α-quartz SiO2(10-10) with 7.6 vicinal silanols per nm², etch step (*O)SiF3 + HF(g) + HF(g) → *OH + HF(g) + SiF4(g) (HF breaking the last Si-O back bond, with a second HF as the proton's relay; once the site has reacted with 2 HF), 1.31 nm² supercell; HSE06-D3(BJ)//r²SCAN+rVV10 with a ωB97M-V cluster correction (remark: not checked against measurements); total binding energy of the two coadsorbed reactants relative to the free molecules and surface (negative if bound): -1.09 eV; E(separated products) − E(separated reactants): -0.18 eV; energy of reaction from infinitely separated reactants to surface-bound products prior to desorption: -0.73 eV; combined desorption energy of the two volatile products: 0.56 eV